HSE gives Al3PBi2 (space group P4/mmm) a theoretical bandgap of 0.00 eV.
vdW-DF-cx gives gamma-MgH₂ (space group Pbcn) (uniaxial strain ε = +0.8% along [010]) a theoretical bandgap of 3.81 eV.
HSE gives TlFeCl6 (space group R-3) (spins up-up-down) a theoretical bandgap of 2.13 eV.
rSCAN predicts that δ′-Ti2N (space group I41/amd) (-1.2% uniaxial strain along [001]) has a theoretical bandgap of 0.00 eV.
GGA-PBEsol predicts that AgCuCoSn (space group Pmmm) (+4.5% shear, axes [010] and [100]) has a theoretical bandgap of 0.00 eV.
HSE gives MnBi₂O₆ (space group P-31m) (remark: not the ground state) a theoretical bandgap of 0.00 eV.
HSE12s predicts that ordered InGaSn₀.₅Ge₀.₅Se₃ (space group Amm2) (under biaxial strain of +2.25% in the (001) plane, other dimensions fixed) has a theoretical bandgap of 0.00 eV.
HSE predicts that LaAuIn₅ (space group P4/mmm) has a theoretical bandgap of 0.00 eV.
HSE predicts that Cs₂AgAuS₂ (space group Pmma) has a theoretical bandgap of 0.85 eV.
mBJ predicts that LiLa₂FeO₆ (space group R-3) (uniaxial strain ε = -0.75% along [0001]) (remark: not the ground state) has a theoretical bandgap of 1.46 eV.
LAK predicts that Ag3TlZrS4 (space group P-43m) (-1% biaxial strain in the (001) plane) has a theoretical bandgap of 2.28 eV.
HSE gives HfTi₂Pd₄Sb₄ (space group Ama2) a theoretical bandgap of 0.93 eV.